{"formula": "SnGe7", "sg": "Pmm2, no. 25", "case": "(001) biaxial strain, ε = +1.6%", "xc": "DFT-PBE", "lattice parameter a [Å]": 4.212, "b lattice parameter [Å]": 13.86, "lattice parameter c [Å]": 7.127, "ρ [g/cm3]": 5.008, "average nearest-neighbor distance [Å]": 2.535, "smallest first-neighbour distance of tin [Å]": 2.624}
{"formula": "YbHfWO6", "sg": "P4mm", "xc": "DFT-PBEsol", "lattice parameter a [Å]": 3.865, "lattice parameter c [Å]": 8.027, "ρ [g/cm3]": 8.742}
{"formula": "KCdI3", "sg": "Pm-3m, no. 221", "case": "at 8 gigapascals", "xc": "DFT (r2SCAN)", "lattice parameter a [Å]": 5.532, "ρ [g/cm3]": 5.221, "average nearest-neighbor distance [Å]": 2.995, "smallest first-neighbour distance of cadmium [Å]": 2.766, "longest Cd–neighbour distance in the first coordination sphere [Å]": 2.766, "ΔV/V [%]": -19.29}
{"formula": "AlN", "sg": "F-43m", "observed": "a = 4.37 Å (zincblende); AlN (wurtzite, P63mc): density 3.26 g/cm³ (300 K)", "xc": "DFT-PBE", "lattice parameter a [Å]": 4.403, "ρ [g/cm3]": 3.190, "average nearest-neighbor distance [Å]": 1.906, "smallest first-neighbour distance of aluminum [Å]": 1.906, "longest Al–neighbour distance in the first coordination sphere [Å]": 1.906}
{"formula": "NaLiS2", "sg": "P6_3/mmc, no. 194", "case": "(0001) biaxial strain, ε = +1.5%", "xc": "DFT-PBE", "lattice parameter a [Å]": 4.243, "lattice parameter c [Å]": 10.44, "ρ [g/cm3]": 1.918, "average nearest-neighbor distance [Å]": 2.466, "smallest first-neighbour distance of lithium [Å]": 2.675, "longest Li–neighbour distance in the first coordination sphere [Å]": 2.675}
{"formula": "WCu", "sg": "R-3m", "xc": "DFT-PBEsol", "lattice parameter a [Å]": 2.680, "lattice parameter c [Å]": 13.46, "ρ [g/cm3]": 14.72, "average nearest-neighbor distance [Å]": 2.680, "smallest separation between any tungsten atom and another atom [Å]": 2.680}
{"formula": "Cd2Sn4S3Se3", "sg": "P2/m, no. 10", "case": "(100) biaxial strain, ε = +1%", "xc": "DFT-PBEsol", "lattice parameter a [Å]": 7.007, "b lattice parameter [Å]": 4.131, "lattice parameter c [Å]": 9.966, "ρ [g/cm3]": 5.945, "average nearest-neighbor distance [Å]": 2.834, "smallest first-neighbour distance of selenium [Å]": 2.724}
{"formula": "W4SSe6Te", "sg": "Cm, no. 8", "xc": "r2SCAN+D3(BJ)", "lattice parameter a [Å]": 26.97, "b lattice parameter [Å]": 3.311, "lattice parameter c [Å]": 5.730, "ρ [g/cm3]": 9.090, "average nearest-neighbor distance [Å]": 2.515, "conventional unit cell angle β [degrees]": 102.3}
{"formula": "K3NaTe2O6", "sg": "P-3, no. 147", "case": "(0001) biaxial strain, ε = -2.4%", "xc": "DFT-PBEsol", "lattice parameter a [Å]": 5.951, "lattice parameter c [Å]": 6.764, "ρ [g/cm3]": 3.935, "average nearest-neighbor distance [Å]": 2.119, "smallest first-neighbour distance of tellurium [Å]": 1.867, "longest Te–neighbour distance in the first coordination sphere [Å]": 1.867}
{"formula": "Hg3S2Se", "sg": "C2, no. 5", "case": "(001) biaxial strain, ε = +2%", "xc": "PBE+D3(BJ)", "lattice parameter a [Å]": 7.426, "b lattice parameter [Å]": 4.314, "lattice parameter c [Å]": 18.93, "ρ [g/cm3]": 8.159, "average nearest-neighbor distance [Å]": 2.422, "smallest first-neighbour distance of sulfur [Å]": 2.389}
{"formula": "BiI3", "case": "sheet", "xc": "DFT-PBE", "lattice parameter a [Å]": 7.829, "average nearest-neighbor distance [Å]": 3.120, "thickness excluding van der Waals radii [Å]": 3.644}
{"formula": "MgSnZnO3", "sg": "P4mm, no. 99", "xc": "rev-vdW-DF2", "lattice parameter a [Å]": 3.923, "lattice parameter c [Å]": 12.74, "ρ [g/cm3]": 4.341, "average nearest-neighbor distance [Å]": 2.047}